DFT results

| compound | space group | system | functional | remark | surface energy [J/m²] |
|---|---|---|---|---|---|
| Ga₅N₂P₂As | R3m, No. 160 | (11-20) slab, slab thickness = 3.6 Å | LDA | - | 0.47 |
| MoNi3 | Pmmn | (100) surface, 4.1 Å film | PET-OMat-S (machine-learned potential) | - | 2.25 |
| WP2 | Cmc21 | (010) surface, 5.6 Å film | GGA-PBE | - | 1.35 |
| Mg4Se3Te | Cm | (010) surface, 10.8 Å film | PET-OMat-S+D3(BJ) (machine-learned potential) | - | 0.53 |
| MnFePtNi | P4mm, No. 99 | (110) slab, slab thickness = 5.7 Å | r²SCAN | doubtful: it includes the strain energy of another functional's geometry | 2.03 |
| C14 TiFe₂ | - | (10-10) slab, slab thickness = 11.9 Å | LDA | - | 3.24 |
| Mo3TlTe3 | P63/m | (0001) surface, 4.6 Å film | MACE-MPA-0 (machine-learned potential) | - | 0.60 |
| tetragonal CsO₂ | - | (001) slab, slab thickness = 17.9 Å | GGA-PBEsol | - | 0.11 |
| RuPdNiSi₆ | I4mm, No. 107 | (100) slab, slab thickness = 7.8 Å | PET-OMat-S (machine-learned potential) | - | 1.05 |
| TaP₂ | C2/m, No. 12 | (100) slab, slab thickness = 15.4 Å | GGA-PBE | doubtful: it includes the strain energy of another functional's geometry | 2.38 |
| Pb₄SSe₂Te | C2/m, No. 12 | (100) slab, slab thickness = 14.2 Å | GGA-PBEsol | - | 0.48 |
| zincblende GaN | - | (110) slab, slab thickness = 6.4 Å | r²SCAN | doubtful: it includes the strain energy of another functional's geometry | 1.95 |
| TiNiSi4 | R-3m | (11-20) surface, 3.6 Å film | PET-OMat-S (machine-learned potential) | - | 1.42 |
| Ga3AlN4 | P3m1 | (11-20) surface, 4.8 Å film | MACE-MPA-0 (machine-learned potential) | - | 1.75 |
| 2H-AlN | - | (10-10) slab, slab thickness = 16.1 Å | MEAM (force field) | - | 1.61 |
| Fe₃CoB₂ | Fmm2, No. 42 | (110) slab, slab thickness = 7.0 Å | PET-OMat-S (machine-learned potential) | - | 2.69 |